amorphous gallium-zinc oxide (1:1 Ga:Zn), O atom (bonded to 2 Ga and 1 Zn; 2.45 Å from the defect) at an O vacancy holding one H (charge +1; as H on metal; the missing O was bonded to 2 Ga and 1 Zn; nearest metals Ga at 1.8 Å, Ga at 1.9 Å, Zn at 2.6 Å, Zn at 2.9 Å and Ga at 3.3 Å) by r²SCAN (remark: such values missed their lab check; a learned potential made the glass) → ¹⁷O quadrupole coupling constant (C_Q) 5.17 MHz, η (EFG) 0.32
sinoite (disilicon dinitride oxide), vanadium substitutional on Si, charge 0, spin 1/2, about C1 symmetry, nucleus: Si with 1 O at 1.62 Å and 3 N at 1.71 to 1.73 Å, 3.16 Å from the atom with the most spin by HSE06 (remark: the isotropic part lacks core polarization) → smallest-magnitude principal value of the ²⁹Si hyperfine tensor -20.7 MHz, intermediate-magnitude principal value of the ²⁹Si hyperfine tensor -21.2 MHz, largest-magnitude principal component of A(²⁹Si) -25.6 MHz
the reaction Ru(dmpd)2* → Ru(CH3C(CH2)CHC(CH2)CH2)(dmpd)* + H* on Ru(10-15) precovered with 5.9 NH per nm², 1.69 nm² cell, dmpd: 2,4-dimethylpentadienyl by RPBE//rev-vdW-DF2 (remark: the layer rearranges into a higher form than its reference, and a lower one may exist; the search may have missed a lower arrangement of the layer; the reactant is unbound in this method, so this means little) → barrier height from the adsorbed reactant to the transition state 0.62 eV
Al-terminated γ-TiAl(110) with one Ti atom replaced by Pd at a depth of 4.2 Å, Miller indices in the 4-atom cell setting by r2SCAN+rVV10 on rescaled rev-vdW-DF2 geometries (remark: the same calculation in rev-vdW-DF2 missed its lab check on pure metals; the slab may have a lower magnetic state) → ΔE_sub (Pd from Pd(s), Ti to Ti(s)) -0.32 eV
Ta2O5 (amorphous, 4.7 surface OH per nm²), surface Ta atom (bonded to 5 O, and to O of the adsorbate; 3.7 Å below the adsorbate-free surface's top heavy atom) beside intact adsorbed acetic acid, adsorbate coverage of 0.79 per nm² by r2SCAN ΔSCF on r2SCAN+rVV10 geometries (remark: its lab check passed, but had no case like this; one small patch, and a learned potential made the glass; the surface is metastable, as it has a lower form; at best metastable, as a reacted form is lower; less sure for a transition metal in a compound) → ΔEB(Ta 4f7/2) relative to the substrate line -0.14 eV, initial-state part of BE(Ta 4f7/2) − BE(substrate Ta 4f7/2) -0.16 eV, final-state term of ΔEB(Ta 4f7/2) relative to the substrate peak 0.02 eV
gaseous Si(OMe)3(acac)⁻, doublet, anion of: (acetylacetonato)trimethoxysilane by ωB97X-D3(BJ) → net atomic charge of silicon in the Hirshfeld scheme 0.53 e, algebraically smallest sum of Hirshfeld atomic charges over one CH₃O ligand -0.32 e, most positive Hirshfeld (stockholder) charge on a coordinated methoxy group -0.26 e, total Hirshfeld charge of the acac fragment -0.68 e, integrated spin density on the Si atom (Hirshfeld partitioning) 0.02, lowest Hirshfeld spin population on any one OMe ligand 0.00
hydroxylated monoclinic HfO2(001) slab carrying 7.6 bridging OH groups per square nanometer, band of the Mo-Cl stretch of Cl bonded to Mo (one mode per cell) at the reacting site before the step O-H* + O-MoO2Cl* → (O)2MoO2* + HCl (earlier: MoO2Cl2 binds at O-H and loses Cl as HCl), simulation cell of 1.1 nm² by r2SCAN+rVV10 → mean internuclear distance r of the bonds taking part in the stretch 2.374 Å, Cartesian harmonic force constant k coupling the two atoms along their bond 7.1 eV/Å²
bare MgO(100), ordered monolayer of the alcohol C4H10O (R-OH → RO* + H*, R = butyl, H* on a surface anion), 3.25 molecules per nm², 2 per cell by rev-vdW-DF2 (remark: not checked against measurements; protons moved, so the layer isn't quite the equation's product) → monolayer formation energy per molecule from the uncoated substrate and the vapor (negative values favorable) -1.04 eV, monolayer formation energy per unit area from the uncoated surface and the gas (negative if favourable) -3.4 eV/nm²
hydroxylated α-Al2O3(0001), with 5.1 terminal OH and 5.1 bridging OH per nm², band of the antisymmetric Al-O stretch of OH bonded to three Al (mixed with the bend of OH bonded to Al; motion of the slab's own bonds; 9 modes per cell), 1.4 nm² cell by r2SCAN+rVV10 (remark: such values missed their lab check in r2SCAN+rVV10) → harmonic band position averaged over modes with intensities as weights 630 1/cm, ω_harm (D in place of H) 625 1/cm
clean Si(100)-p(2×2) buckled-dimer surface after addition of 10.2 Br atoms per nm², recoil ejection of Br from the surface, 3.014 eV primary knock-on atom Br in the topmost position, 1 Br–Si bond to the slab, directed along the normal toward vacuum, 1.18 nm² cell, 0 K, one simulation by r2SCAN molecular dynamics → ΔE_pot(t = 21.94 fs) 0.41 eV, ΔE_pot(t = 41.2 fs) 0.79 eV, ΔE_pot(t = 72.99 fs) 1.51 eV, ΔE_pot(t = 112.74 fs) 2.09 eV, ΔE_pot(t = 220.06 fs) 2.38 eV, ΔE_pot(t = 295.57 fs) 2.17 eV
monoclinic ZrO2 in P21/c, C on O's site next to Y on Zr's site, charge +3, on the O site with 3 Zr at 2.05 to 2.16 Å, atom: C with 2 O at 1.30 to 1.33 Å and 2 Zr at 2.45 to 2.62 Å, part of the defect by r2SCAN ΔSCF (remark: such values missed their lab check; less sure, as charge may have moved towards the hole) → C 1s BE shift referenced to the C_i defect with charge +4 -3.26 eV, final-state component of the C 1s CLS (vs. C_i with q = +4) -0.48 eV
Ni(PF3)4* → Ni(PF3)3* + PF3* over NiSi(111) terminated by Ni and Si, N(CH3)2 precoverage 2.6 nm⁻², A = 1.54 nm² by rev-vdW-DF2 (remark: this method missed its lab check on clean surfaces' barriers; no saddle was found on the path) → barrier along the proposed path, relative to the adsorbed reactant 1.08 eV, peak energy of the proposed reaction pathway with respect to the gaseous reactant 0.60 eV